DFT results

According to r²SCAN+rVV10, the Cs-Li-Bi compound Cs₂Li₅Bi₂ (space group P-3m1) has an E_f of -0.51 eV atom⁻¹. According to DFT (r2SCAN), the tungsten molybdenum nitride W₂MoN₃ (space group P4mm) has a K_0 of 360 GPa. At the HSEsol level, the zinc aluminum sulfide ZnAl₂S₄ (space group Fd-3m) shows a magnetic moment per atom of 0.00 μB/atom. According to DFT (r2SCAN), the hafnium copper oxide Hf₃CuO (space group Cmcm) has a magnetic moment per atom of 0.00 μB/atom. According to DFT (r2SCAN), the (110) surface of cesium potassium yttrium hydride Cs₂KYH₆ (space group Fm-3m) has a γ_surf of 0.27 J/m2. At the DFT (r2SCAN) level, Na2HgSiO4 (space group Pc) shows an electronic dielectric permittivity ε_el (r2SCAN meta-GGA) of 3.18. At the r²SCAN+rVV10 level, ordered Sn₀.₅Ge₀.₅F₄ (space group C2/m) shows a K_0 of 31 GPa. At the DFT (r2SCAN) level, Si₆C₆H₇ (space group Cc) shows an E_f of -0.20 eV atom⁻¹. According to r²SCAN+U, scaled to measurement, ordered Mg₀.₂Zn₀.₈S (space group Pmn2₁) (ion: Mn2+) has a photoluminescence (PL) emission energy of divalent manganese from r2SCAN with a Hubbard U correction of 1.79 eV. At the hybrid DFT (HSE06) level, the lithium dysprosium oxide LiDyO₂ (space group R-3m) (remark: 4f levels left out) shows a calculated bandgap of 5.90 eV. At the DD-RSH-CAM level, TeSe₂O₆ (space group P2₁/c) shows a bandgap calculated with the DD-RSH-CAM functional of 3.80 eV. According to DFT (r2SCAN), the Ba-Rh-In compound Ba₂Rh₂In (space group C2/c) has a K_0 of 54 GPa.